ZnSe, selenium vacancy (V_Se), μ_tot(q = +2) = 0 μB, μ_tot(q = +1) = 1 μB by HISS + one-dimensional multiphonon theory with HSE06 coupling (remark: one charge is never the lowest (negative U); one vibration describes it poorly; from an extrapolated curve; near or past the s-wave limit, so it only shows fast capture; such values missed their lab check badly, and real capture can be far faster) -> σn(T = 300 K) for direct multiphonon capture of an electron at a defect of charge +2 4.9e-12 cm²
HBr(ads) on clean Ag(111), molecular adsorption, coverage 0.87 nm⁻² by r²SCAN+rVV10 (remark: this method missed its lab check) -> adsorption energy (negative if bound) -0.30 eV
InGaZnO4 (space group P2/m), Sn on Ga's site next to a vacancy of Zn, with its cations ordered, net spin 1 μB at charge 0 and 0 μB at charge -1 by r²SCAN (remark: one charge is never the lowest (negative U); from an extrapolated curve; such barriers missed their lab check, and real ones can be far lower) -> Marcus activation energy for electron capture by the defect in charge state 0 0.87 eV, classical hole-capture energy barrier from the crossing of the configuration-coordinate curves, initial charge -1 0.01 eV, Marcus hole-capture barrier, q = -1 0.02 eV
ZnO, lead on the zinc site (Pb_Zn), S = 1/2 center, net charge +1, symmetry ~C3v by r²SCAN on HSE06 geometries -> total spin population on the O atoms 0.76 electrons, total spin population on the Pb atoms 0.20 electrons, total spin population on the Zn atoms 0.04 electrons
amorphous In-Ga-Zn oxide (In:Ga:Zn = 1:3:2), In atom (bonded to 6 O at 2.08 to 2.42 Å), defect-free, quenched sample 8 by HSE06 on r²SCAN geometries (remark: such values missed their lab check, which had only other elements; a learned potential made the glass) -> C_Q(¹¹⁵In) -116 MHz
Si2Cl6 adsorbed on Si-terminated C54-TiSi2(111) precovered with 3.3 (Cp) per nm², in-plane cell area 1.82 nm² by r²SCAN+rVV10//rev-vdW-DF2 (remark: the same calculation in rev-vdW-DF2 missed its lab check on clean surfaces; the clean surface's cell may differ in width) -> change in adsorption energy relative to the clean surface (positive = weaker binding) -0.08 eV
hexagonal La2O3, carbon on the lanthanum site (C_La), spin state with total moment 1 μB for defect charge -2 and 2 μB for defect charge -3, metastable form of the defect at charge -2 by HSE (remark: one charge is never the lowest (negative U); the same atoms are lower as another defect; the carrier changes its orbital on the way; one vibration describes it poorly; the host also self-traps holes; from an extrapolated curve; such barriers missed their lab check, and real ones can be far lower) -> classical hole-capture energy barrier from the crossing of the configuration-coordinate curves, initial charge -3 1.51 eV
ferroelectric Ta2Bi2SrO9, interstitial argon atom (Ar_i), using elemental reference phases for the atomic chemical potentials by HSE (remark: a lower state may be missing; not checked against measurements) -> defect formation energy with EF halfway between the VBM and CBM 4.16 eV, equilibrium charge state for a mid-gap Fermi level 0.00 e, E_f(q = 0, EF = E_VBM) 4.16 eV